With r²SCAN+rVV10 shifted to the HSE06 gap, we obtain for orthorhombic AgHI2 [Pccm] a direct absorption edge (α = 1 μm⁻¹) of 3.70 eV, a calculated absorption onset relative to the band gap of 0.07 eV, a direct absorption edge (α = 10 μm⁻¹) of 4.45 eV, a direct absorption coefficient at 589 nm of 0.00 per μm and an ideal solar cell efficiency for a 0.5 μm thick absorber with direct absorption only of 0.6 %.
With r²SCAN shifted to the HSE06 gap, we obtain for orthorhombic MgSeO4 [Cmce] a direct absorption edge (α = 1 μm⁻¹) of 5.97 eV, a calculated absorption onset relative to the band gap of 0.74 eV, a direct absorption edge (α = 10 μm⁻¹) of 6.44 eV, a direct absorption coefficient at 589 nm of 0.00 per μm and an ideal solar cell efficiency for a 0.5 μm thick absorber with direct absorption only of 0.0 %.
With r²SCAN+rVV10 shifted to the HSE06 gap, we obtain for triclinic C9H17B10NO [P-1] a direct absorption edge (α = 1 μm⁻¹) of 4.62 eV, a calculated absorption onset relative to the band gap of 0.00 eV, a direct absorption edge (α = 10 μm⁻¹) of 4.65 eV, a direct absorption coefficient at 589 nm of 0.00 per μm and an ideal solar cell efficiency for a 0.5 μm thick absorber with direct absorption only of 0.0 %.
Calculations on rhombohedral Be2(BO3)Br [R-3c] with r²SCAN shifted to the HSE06 gap yield a direct absorption edge (α = 1 μm⁻¹) of 6.38 eV, a calculated absorption onset relative to the band gap of 0.10 eV, a direct absorption edge (α = 10 μm⁻¹) of 7.15 eV, a direct absorption coefficient at 589 nm of 0.00 per μm and an ideal solar cell efficiency for a 0.5 μm thick absorber with direct absorption only of 0.0 %.
Calculations on trigonal KPbPmBr6 [P-31c] with r²SCAN+rVV10 shifted to the HSE06 gap (remark: 4f levels left out) yield a direct absorption edge (α = 1 μm⁻¹) of 5.06 eV, a calculated absorption onset relative to the band gap of 0.04 eV, a direct absorption edge (α = 10 μm⁻¹) of 5.06 eV, a direct absorption coefficient at 589 nm of 0.00 per μm and an ideal solar cell efficiency for a 0.5 μm thick absorber with direct absorption only of 0.0 %.
With r²SCAN shifted to the HSE06 gap, we obtain for LaBO3 [Cmcm] a direct absorption edge (α = 1 μm⁻¹) of 6.76 eV, a calculated absorption onset relative to the band gap of 0.31 eV, a direct absorption edge (α = 10 μm⁻¹) of 6.98 eV, a direct absorption coefficient at 589 nm of 0.00 per μm and an ideal solar cell efficiency for a 0.5 μm thick absorber with direct absorption only of 0.0 %.
Calculations on monoclinic CrP2O6 [C2/c] with r²SCAN+U shifted to the HSE06 gap yield a direct absorption edge (α = 1 μm⁻¹) of 3.65 eV, a calculated absorption onset relative to the band gap of 0.32 eV, a direct absorption edge (α = 10 μm⁻¹) of 3.75 eV, a direct absorption coefficient at 589 nm of 0.00 per μm and an ideal solar cell efficiency for a 0.5 μm thick absorber with direct absorption only of 0.5 %.
Calculations on monoclinic PbMnInCl5 [C2/c] with r²SCAN+U+rVV10 shifted to the HSE06 gap yield a direct absorption edge (α = 1 μm⁻¹) of 4.20 eV, a calculated absorption onset relative to the band gap of 0.12 eV, a direct absorption edge (α = 10 μm⁻¹) of 4.41 eV, a direct absorption coefficient at 589 nm of 0.00 per μm and an ideal solar cell efficiency for a 0.5 μm thick absorber with direct absorption only of 0.0 %.
With r²SCAN+rVV10 shifted to the HSE06 gap, we obtain for tetragonal Sr5OSe4 [I4] a direct absorption edge (α = 1 μm⁻¹) of 3.70 eV, a calculated absorption onset relative to the band gap of 0.40 eV, a direct absorption edge (α = 10 μm⁻¹) of 3.92 eV, a direct absorption coefficient at 589 nm of 0.00 per μm and an ideal solar cell efficiency for a 0.5 μm thick absorber with direct absorption only of 0.6 %.
Calculations on monoclinic Sr2VO3(PO4) [Cm] with r²SCAN shifted to the HSE06 gap yield a direct absorption edge (α = 1 μm⁻¹) of 5.13 eV, a calculated absorption onset relative to the band gap of 0.14 eV, a direct absorption edge (α = 10 μm⁻¹) of 5.34 eV, a direct absorption coefficient at 589 nm of 0.00 per μm and an ideal solar cell efficiency for a 0.5 μm thick absorber with direct absorption only of 0.0 %.
With r²SCAN shifted to the HSE06 gap with spin–orbit coupling, we obtain for monoclinic Bi4Ti3O12 a direct absorption edge (α = 1 μm⁻¹) of 4.01 eV, a calculated absorption onset relative to the band gap of 0.32 eV, a direct absorption edge (α = 10 μm⁻¹) of 4.31 eV, a direct absorption coefficient at 589 nm of 0.00 per μm and an ideal solar cell efficiency for a 0.5 μm thick absorber with direct absorption only of 0.1 %.
With r²SCAN+U shifted to the HSE06 gap, we obtain for AgCrF4 [Pmna] a direct absorption edge (α = 1 μm⁻¹) of 4.67 eV, a calculated absorption onset relative to the band gap of 0.27 eV, a direct absorption edge (α = 10 μm⁻¹) of 5.19 eV, a direct absorption coefficient at 589 nm of 0.00 per μm and an ideal solar cell efficiency for a 0.5 μm thick absorber with direct absorption only of 0.0 %.
With r²SCAN+U+rVV10 shifted to the HSE06 gap, we obtain for rhombohedral K2MnSnBr6 [R-3] a direct absorption edge (α = 1 μm⁻¹) of 3.43 eV, a calculated absorption onset relative to the band gap of 0.18 eV, a direct absorption edge (α = 10 μm⁻¹) of 3.70 eV, a direct absorption coefficient at 589 nm of 0.00 per μm and an ideal solar cell efficiency for a 0.5 μm thick absorber with direct absorption only of 1.5 %.
Calculations on orthorhombic C12H16N6Zn [Fddd] with r²SCAN+rVV10 shifted to the HSE06 gap yield a direct absorption edge (α = 1 μm⁻¹) of 4.14 eV, a calculated absorption onset relative to the band gap of 0.02 eV, a direct absorption edge (α = 10 μm⁻¹) of 4.37 eV, a direct absorption coefficient at 589 nm of 0.00 per μm and an ideal solar cell efficiency for a 0.5 μm thick absorber with direct absorption only of 0.0 %.
Calculations on triclinic C16H16CuN2O5 [P-1] with r²SCAN+rVV10 shifted to the HSE06 gap yield a direct absorption edge (α = 1 μm⁻¹) of 3.83 eV, a calculated absorption onset relative to the band gap of 0.03 eV, a direct absorption edge (α = 10 μm⁻¹) of 5.39 eV, a direct absorption coefficient at 589 nm of 0.00 per μm and an ideal solar cell efficiency for a 0.5 μm thick absorber with direct absorption only of 0.1 %.
With r²SCAN+rVV10 shifted to the HSE06 gap, we obtain for monoclinic C8H12CuN4O6V2 [P2_1/c] a direct absorption edge (α = 1 μm⁻¹) of 3.93 eV, a calculated absorption onset relative to the band gap of 0.84 eV, a direct absorption edge (α = 10 μm⁻¹) of 4.43 eV, a direct absorption coefficient at 589 nm of 0.00 per μm and an ideal solar cell efficiency for a 0.5 μm thick absorber with direct absorption only of 1.0 %.
Calculations on monoclinic LiPr(SO4)2 [P2_1/c] with r²SCAN shifted to the HSE06 gap (remark: 4f levels left out) yield a direct absorption edge (α = 1 μm⁻¹) of 7.35 eV, a calculated absorption onset relative to the band gap of 0.16 eV, a direct absorption edge (α = 10 μm⁻¹) of 7.86 eV, a direct absorption coefficient at 589 nm of 0.00 per μm and an ideal solar cell efficiency for a 0.5 μm thick absorber with direct absorption only of 0.0 %.
Calculations on K3I2Br [P-3m1] with r²SCAN+rVV10 shifted to the HSE06 gap yield a direct absorption edge (α = 1 μm⁻¹) of 4.99 eV, a calculated absorption onset relative to the band gap of 0.05 eV, a direct absorption edge (α = 10 μm⁻¹) of 6.11 eV, a direct absorption coefficient at 589 nm of 0.00 per μm and an ideal solar cell efficiency for a 0.5 μm thick absorber with direct absorption only of 0.0 %.
With r²SCAN shifted to the HSE06 gap, we obtain for orthorhombic BaBiO(BO3) [Pnma] a direct absorption edge (α = 1 μm⁻¹) of 5.23 eV, a calculated absorption onset relative to the band gap of 0.23 eV, a direct absorption edge (α = 10 μm⁻¹) of 5.46 eV, a direct absorption coefficient at 589 nm of 0.00 per μm and an ideal solar cell efficiency for a 0.5 μm thick absorber with direct absorption only of 0.0 %.
Calculations on tetragonal BaCuSi4O10 [P4/ncc] with r²SCAN shifted to the HSE06 gap yield a direct absorption edge (α = 1 μm⁻¹) of 5.36 eV, a calculated absorption onset relative to the band gap of 0.68 eV, a direct absorption edge (α = 10 μm⁻¹) of 6.28 eV, a direct absorption coefficient at 589 nm of 0.00 per μm and an ideal solar cell efficiency for a 0.5 μm thick absorber with direct absorption only of 0.0 %.
With r²SCAN shifted to the HSE06 gap, we obtain for monoclinic Li3ScRh2O6 [C2/m] a direct absorption edge (α = 1 μm⁻¹) of 3.68 eV, a calculated absorption onset relative to the band gap of 0.25 eV, a direct absorption edge (α = 10 μm⁻¹) of 3.93 eV, a direct absorption coefficient at 589 nm of 0.00 per μm and an ideal solar cell efficiency for a 0.5 μm thick absorber with direct absorption only of 0.6 %.
With r²SCAN shifted to the HSE06 gap, we obtain for orthorhombic Ag2Ta2O3F6 [P2_12_12_1] a direct absorption edge (α = 1 μm⁻¹) of 4.83 eV, a calculated absorption onset relative to the band gap of 0.01 eV, a direct absorption edge (α = 10 μm⁻¹) of 4.91 eV, a direct absorption coefficient at 589 nm of 0.00 per μm and an ideal solar cell efficiency for a 0.5 μm thick absorber with direct absorption only of 0.0 %.
With r²SCAN+U shifted to the HSE06 gap, we obtain for triclinic KMoF4 [P-1] a direct absorption edge (α = 1 μm⁻¹) of 4.24 eV, a calculated absorption onset relative to the band gap of 0.61 eV, a direct absorption edge (α = 10 μm⁻¹) of 7.51 eV, a direct absorption coefficient at 589 nm of 0.00 per μm and an ideal solar cell efficiency for a 0.5 μm thick absorber with direct absorption only of 0.1 %.
With r²SCAN shifted to the HSE06 gap, we obtain for monoclinic La7Y5Nb4O28 [Pm] a direct absorption edge (α = 1 μm⁻¹) of 4.84 eV, a calculated absorption onset relative to the band gap of 0.37 eV, a direct absorption edge (α = 10 μm⁻¹) of 5.11 eV, a direct absorption coefficient at 589 nm of 0.00 per μm and an ideal solar cell efficiency for a 0.5 μm thick absorber with direct absorption only of 0.0 %.